Calculated properties

Crystal; Symmetry; Case; Theory; Remark; Result
α-cristobalite SiO2(101) with 4.9 single silanols per nm²; -; Ga atom (bonded to 3 C, and to O of the surface) of intact adsorbed GaMe3, coverage 0.61 per nm²; r2SCAN ΔSCF on r2SCAN+rVV10 geometries; "its lab check passed, but had no case like this; its calibration, in a metal, may not carry over"; BE(Ga 2p3/2) relative to E_vac of the surface prior to adsorption (single-line experimental calibration) 1121.96 eV
gas-phase dissociation HfBr(NMe2)2 → Hf(NMe2)2 + Br; -; -; PBE0-D3(BJ)//ωB97X-D3(BJ); not checked against measurements; BDE at 0 K 4.66 eV
Si(100)(2×1)-F, one F atop each dimer atom; -; "etch step (*Ge)2(*GeF)SiF + F(g) → (*Ge)2SiF2 + *GeF• (F• breaking the Si-Ge dimer bond, from the Si side; Ge in place of three of the site's Si neighbours), 1.18 nm² surface cell"; HSE06-D3(BJ)//r2SCAN+rVV10 with a ωB97M-V cluster correction; not checked against measurements; product energy with respect to the separated reactants -4.36 eV
α-Al2O3; R-3c; F on O's site next to Ge on Al's site, charge 0; r2SCAN; -; "Bader charge of one O atom 3.4 Å from the defect center -1.68 e; Bader charge of one O atom 4.2 Å from the defect center -1.68 e"
adsorbed CH2NH on Cu(111); -; -; r2SCAN+rVV10//rev-vdW-DF2; the same calculation in rev-vdW-DF2 missed its lab check on binding energies; "harmonic Gibbs free energy of adsorption at 10 Pa and 200 °C 0.26 eV; harmonic Gibbs free energy of adsorption at 10 Pa and 300 °C 0.49 eV; harmonic Gibbs free energy of adsorption at 10 Pa and 400 °C 0.71 eV"
c-boron phosphide; -; Cu interstitial, net charge +1 e; PBEsol; -; "Cu–B distance to the 4 nearest B neighbors 2.05 Å; longitudinal force constant ΦL(Cu–B) for the 4 B atoms nearest to Cu 6.6 eV/Å²; Cu–P distance to the 6 nearest P neighbors 2.35 Å; longitudinal force constant ΦL(Cu–P) for the 6 P atoms nearest to Cu 4.1 eV/Å²"
a-Ga-Zn-O (cation ratio Ga:Zn = 5:1); -; "O atom (neighbours Ga at 1.87 Å (which has 4 O), Ga at 1.90 Å (3 O), Zn at 2.05 Å (4 O), Zn at 2.23 Å (5 O); 3.41 Å from the defect) at an O vacancy (charge +1; the missing O was bonded to 3 Ga; nearest metals Ga at 2.0 Å, Ga at 2.4 Å, Ga at 2.5 Å, Ga at 3.1 Å and Zn at 3.5 Å)"; r2SCAN; "not checked against measurements; a learned potential made the glass; this form is never the stable one in HSE06"; "isotropic ¹⁷O hyperfine constant a_iso -87.0 MHz; ¹⁷O hyperfine principal value (smallest in magnitude) -76.0 MHz; intermediate-magnitude principal component of the oxygen-17 hyperfine interaction -77.0 MHz; ¹⁷O hyperfine principal value (largest in magnitude) -108 MHz"
Ta((CH3)3CN)(N(CH3)2)3 adsorbed on Al-terminated Al3Ta(110) precovered with 15.1 H per nm²; -; 1.86 nm² cell; rev-vdW-DF2; -; "net QTAIM charge on the adsorbate -0.13 e; Δφ on adsorption -0.52 eV; upper end of the adsorbate's harmonic vibrational spectrum 3043 cm⁻¹"